Calculated properties

Calculations on an O atom (bonded to 2 In, 1 Ga and 1 Zn; 3.75 Å from the defect) at an O vacancy (charge +2; the missing O was bonded to 1 Ga and 3 Zn; nearest metals Zn at 2.1 Å, Zn at 2.6 Å, Zn at 2.7 Å, Ga at 2.9 Å and In at 3.5 Å) in amorphous InGaZnO4 with HSE06 on r²SCAN geometries (remark: such values missed their lab check; a learned potential made the glass) yield a ¹⁷O C_Q of 3.12 MHz.